Calculated properties

Calculations on the reaction Ni(tmeda)Cl2* → NiCl2* + tmeda* on Ni/Si-terminated NiSi(111) precovered with 3.9 I per nm² (1.54 nm² cell, tmeda: tetramethylethylenediamine) with harmonic transition-state theory on optB88-vdW//rev-vdW-DF2 (remark: the same calculation in rev-vdW-DF2 missed its lab check on clean surfaces' barriers; the path may rise further; only an estimate, as no saddle converged; may be too fast, as any rise to the separated fragments isn't counted) yield a log10 of the forward rate constant in s⁻¹ (200 °C) of 7.9, a log10 of the forward rate constant in s⁻¹ (300 °C) of 8.6 and a log10 of the forward rate constant in s⁻¹ (400 °C) of 9.1.
With PBEsol ΔSCF on HSE06 geometries, we obtain for an O atom (bonded to 2 Si at 1.60 to 1.76 Å with an angle of 116°; 2.9 Å from the defect's centre; 0.4 Å into the amorphous SiO2 from the interface at the C face (000-1) of 4H-SiC) at a Si vacancy (charge -1; spin moment 1 μB; 1.4 Å into the 4H-SiC from the interface at the C face (000-1) of 4H-SiC) in a stack of SiO₂/4H-SiC (polar faces) (remark: atoms' shifts narrowly missed their lab check; one small model of the interface; the mean of any spin-split line; atoms move off their sites) a core-level O 1s binding-energy shift (relative to the same atom without the defect) of -1.82 eV.